DFT results

Formula & System & Theory & Remark & Total energy minus the combined energy of 0.5 BaTiO3 and 0.5 CaTiO3, each in the perovskite structure [meV per formula unit] \\
\hline
perovskite-type BaTiO3/CaTiO3 superlattice with (110) interfaces & 1 and 1 cation planes in turn, stress-free & r2SCAN+rVV10 & not checked against measurements; functionals give different forms of the perovskite cell & 185.9 \\